compound  system  method  remark  result
Mg in place of Ti at the 180° domain wall on (100) in tetragonal BaTiO3  with a and b clamped to SrTiO3, charge -2, defect at (0.5, 0.5, 0.5) of the non-polar parent's cell, one defect per 65 Å² of wall, wall moving held flat  r²SCAN+rVV10  not checked against measurements; the defect partly reverses its neighbours; uncorrected for its images' field, which can attract the wall  barrier for the wall to step through the defect (easier direction) 0.121 eV; barrier for the wall to step through the defect (harder direction) 0.121 eV; highest overall climb for the wall to pass the defect (easier direction) 0.354 eV; highest overall climb for the wall to pass the defect (harder direction) 0.354 eV
W(Hf) substitutional point defect at the 180° domain wall with (100) wall plane in FE orthorhombic Pca2_1 HfO2  with the tetragonal pattern reversed and the polar layers in register, charge +2, defect at (0, 0, 0) of the non-polar parent's cell, one defect per 51 Å² of wall, wall moving with oxygen crossing the cation plane  LDA on r²SCAN+rVV10 geometries  not checked against measurements; uncorrected for its images' field, which can attract the wall  barrier for the wall to step through the defect (easier direction) 0.160 eV; barrier for the wall to step through the defect (harder direction) 0.292 eV; highest overall climb for the wall to pass the defect (easier direction) 0.289 eV; highest overall climb for the wall to pass the defect (harder direction) 0.292 eV
F(O) substitutional point defect at the 180° domain wall with (010) wall plane in FE orthorhombic Pca2_1 Hf0.5Zr0.5O2  with the tetragonal pattern kept and the polar layers in register, cations ordered in planes that alternate along c, charge +1, defect at (0.25, 0.75, 0.25) of the non-polar parent's cell, 3-fold O site, one defect per 53 Å² of wall, wall moving with oxygen staying in its cation tetrahedron  LDA on r²SCAN+rVV10 geometries  not checked against measurements; uncorrected for its images' field, which can attract the wall; may be far too low, as this method favours a form midway through the step  barrier for the wall to step through the defect (easier direction) 0.128 eV; barrier for the wall to step through the defect (harder direction) 0.162 eV
Sc(Zr) substitutional point defect at the 180° domain wall with (010) wall plane in FE orthorhombic Pca2_1 ZrO2  with the tetragonal pattern reversed and the polar layers in register, which is locally Pbca, charge -1, defect at (0, 0, 0) of the non-polar parent's cell, one defect per 54 Å² of wall, wall moving with oxygen crossing the cation plane  r²SCAN on r²SCAN+rVV10 geometries  not checked against measurements; uncorrected for its images' field, which can attract the wall  barrier for the wall to step through the defect (easier direction) 0.731 eV; barrier for the wall to step through the defect (harder direction) 0.735 eV; highest overall climb for the wall to pass the defect (easier direction) 0.731 eV; highest overall climb for the wall to pass the defect (harder direction) 0.735 eV